First-principles data

- In2HgTe2 [P-1]: PBEsol mean density of states in a window of roughly ±0.4 eV centred on EF 0.358 states/eV per atom
- CuTiZr [P4/nmm], vanadium on the titanium site, 1 out of 8: r²SCAN+rVV10+SOC mean density of states in a window of roughly ±0.4 eV centred on EF 0.775 states/eV per atom
- V5Cr [Cmmm], neutral V vacancy (site 1 of 3), 24-atom cell: mBEEF mean density of states in a window of roughly ±0.4 eV centred on EF 1.396 states/eV per atom
- Ga2InCa5 [I4/mcm], Zn(Ga), 25% Zn substitution: LDA mean density of states in a window of roughly ±0.4 eV centred on EF 0.873 states/eV per atom
- ZrTe3 [P21/m], Se substituting for Te (site 3 of 3), 1 in 24: rVV10 mean density of states in a window of roughly ±0.4 eV centred on EF 0.340 states/eV per atom
- Zr3Ti3NbN7 [R3m]: PBEsol mean density of states in a window of roughly ±0.4 eV centred on EF 0.390 states/eV per atom
- AlSc2YC [P4/mmm], Lu(Y), 1 out of 8: PBEsol (remark: doubtful: the average over energy may be far from the value at the Fermi level itself, and can even change the other way) mean density of states in a window of roughly ±0.4 eV centred on EF 0.452 states/eV per atom
- NiAs-type CuSn, In(Sn), 6.25% In substitution: PBEsol mean density of states in a window of roughly ±0.4 eV centred on EF 0.293 states/eV per atom
- Ga4CuIr3Sr2 [P-4m2], Va(Sr)⁰, 30-site supercell: r²SCAN mean density of states in a window of roughly ±0.4 eV centred on EF 0.421 states/eV per atom
- Bi2Pt [P-3m1], Sb(Bi), 16.7% Sb substitution: WC mean density of states in a window of roughly ±0.4 eV centred on EF 0.554 states/eV per atom
- Pt3Ti4 [R-3]: r²SCAN mean density of states in a window of roughly ±0.4 eV centred on EF 0.951 states/eV per atom
- Heusler AlCo2Ta, Ca(Ta), 1 out of 8: r²SCAN mean density of states in a window of roughly ±0.4 eV centred on EF 0.283 states/eV per atom, spin polarization near EF 88.80 %, cell spin magnetic moment 13 μB, largest local magnetic moment (spin contribution) 1.085 μB
- Ba2MgAl7 [P-4m2], neutral Al vacancy (site 1 of 5), 30-atom cell: HSEsol+SOC mean density of states in a window of roughly ±0.4 eV centred on EF 0.332 states/eV per atom
- Mo3NbS4Se4 [P-6m2], I(Se) (next to 3 Nb), 1 out of 16: r²SCAN+D3(BJ) mean density of states in a window of roughly ±0.4 eV centred on EF 0.175 states/eV per atom
- LaCoPdP2 [Cmme], In substituting for Pd, 1 in 6: r²SCAN mean density of states in a window of roughly ±0.4 eV centred on EF 0.368 states/eV per atom
- In4Ir2Y5 [Pbam], Va(In)⁰ (13-fold site), 44-site supercell: HSE06 mean density of states in a window of roughly ±0.4 eV centred on EF 0.454 states/eV per atom
- Pt3LaB [Pm], B(Pt)⁰ (12-fold site), 30-site supercell: SG4 mean density of states in a window of roughly ±0.4 eV centred on EF 0.311 states/eV per atom
- AlInV4C2 [P-6m2], In(Al)⁰, 32-site supercell: PBEsol mean density of states in a window of roughly ±0.4 eV centred on EF 0.600 states/eV per atom
- MoTa4Si3C8 [P3m1], B(C) (site 4 of 8), 1 out of 24: r²SCAN mean density of states in a window of roughly ±0.4 eV centred on EF 0.389 states/eV per atom
- Mg3Sr4 [Cmmm], Ag(Mg), 1 out of 12: vdW-DF-C09 mean density of states in a window of roughly ±0.4 eV centred on EF 0.991 states/eV per atom
- Ga6MoNbZr8 [I-42m]: PBEsol mean density of states in a window of roughly ±0.4 eV centred on EF 0.930 states/eV per atom, Voigt–Reuss–Hill shear modulus 53.58 GPa, polycrystalline Young's modulus (Hill) 141.7 GPa, highest zone-center phonon frequency of the computed cell 242.3 1/cm, energy of mixing ΔE_mix (reference states: Zr4NbGa3 and Zr4MoGa3, both in space group I4/mcm) -2.977 meV/atom, Poisson's ratio (Voigt–Reuss–Hill average) 0.322
- YRhGa [Pnma], neutral Rh vacancy, 24-atom cell: PBEsol mean density of states in a window of roughly ±0.4 eV centred on EF 0.576 states/eV per atom
- PdAu7 [Fm-3m], Pt substituting for Pd, 1 in 4: HSE06 mean density of states in a window of roughly ±0.4 eV centred on EF 0.217 states/eV per atom
- GaMg2 [P-62m], Pb(Mg) (13-fold site), 1 out of 18: TM (remark: doubtful) mean density of states in a window of roughly ±0.4 eV centred on EF 0.348 states/eV per atom
- Al3ZnSc3Ge2 [P31m], Si(Ge), 1 out of 6: SCAN+rVV10 mean density of states in a window of roughly ±0.4 eV centred on EF 0.444 states/eV per atom
- Ir2Ca3B [C2/c], Va(B)⁰, 24-site supercell: PBEsol mean density of states in a window of roughly ±0.4 eV centred on EF 0.442 states/eV per atom
- Al6CuRu3 [Amm2]: HSEsol mean density of states in a window of roughly ±0.4 eV centred on EF 0.258 states/eV per atom
- SrPtIn4 [P21/m], neutral O interstitial, 24-atom cell: r²SCAN mean density of states in a window of roughly ±0.4 eV centred on EF 0.329 states/eV per atom
- YLa6S8 [I4/mmm], Y(La)⁰, 30-site supercell: HSE06 mean density of states in a window of roughly ±0.4 eV centred on EF 0.362 states/eV per atom
- AuNi4Ho [F-43m], Lu(Ho), 1 out of 4: HSE06 (remark: doubtful: the cell isn't fully relaxed) mean density of states in a window of roughly ±0.4 eV centred on EF 0.614 states/eV per atom, spin polarization near EF -70.41 %, cell spin magnetic moment 18.62 μB, largest local magnetic moment (spin contribution) 3.649 μB
- NpP [Fm-3m], Nb(Np), 1 out of 16: r²SCAN mean density of states in a window of roughly ±0.4 eV centred on EF 1.107 states/eV per atom, spin polarization near EF 66.38 %, cell spin magnetic moment 54.07 μB, largest local magnetic moment (spin contribution) 3.505 μB
- Sn3Ge2 [Cm], Si(Ge) (next to 4 Ge and 4 Sn), 8.33% Si substitution: HSE03 mean density of states in a window of roughly ±0.4 eV centred on EF 0.390 states/eV per atom